DFT results

SiO₂ on strained Si₀.₇₅Ge₀.₂₅(001), lattice-matched in-plane to Si, Si dangling bond (backed by two Si and one Ge, a centre of the Pb family) near the interface, 0.9 Å into the Si0.75Ge0.25 from interface 1, total charge 0, reaction: Si-H + NH3 → Si-NH2 + H2 / r²SCAN (remark: one path at one site in one model; not checked against measurements) / E_a (forward) 1.44 eV / E_a,rev 1.30 eV / E_FS − E_IS 0.14 eV
charge-compensated Ga-doped tetragonal Hf₀.₅Zr₀.₅O₂ (P42/nmc) with Ga on 12.5% of cation sites and vacancies on 3.12% of O sites, lattice-matched to the polar phase's (111) plane under +2% biaxial strain, own minimum-energy orientation, cation disorder from a single Hf₁₄Zr₁₄Ga₄O₆₂ SQS / HSE06 on r2SCAN+rVV10 geometries (remark: the same calculation in r2SCAN+rVV10 missed its lab check; the polar phase is strongly distorted; the tetragonal cell is distorted, and is tetragonal only on average) / energy above the polar Pca2_1 film -23.7 meV per formula unit
HfZrO₄ [No. 7], defect pair of tungsten substituting for hafnium and aluminum substituting for hafnium (W_Hf–Al_Hf), polar orthorhombic phase, Hf and Zr in alternate (001) planes, charge -2, spin 3/2, about C1 symmetry, nucleus: Zr with 7 O at 2.04 to 2.24 Å, 3.39 Å from the atom with the most spin / DD-PBE0 on HSE06 geometries (remark: hardly checked against measurements for such a metal; the isotropic part is numerically unsure by about 3 MHz; the isotropic part lacks core polarization) / isotropic component of the ⁹¹Zr hyperfine tensor -6.28 MHz
WSi₂ [No. 139], P trapped at a vacancy of W, 7 Si and 1 W around P, counting W vacancy formation relative to pure W, P supplied by PH₃ with loss of H₂ / r2SCAN+rVV10 on rescaled r2SCAN geometries (remark: not checked against measurements; vacancy energies converge slowly with the cell's size in this crystal) / solution energy without ZPE correction 5.29 eV / ZPE-corrected solution energy (ZPE from r2SCAN) 5.10 eV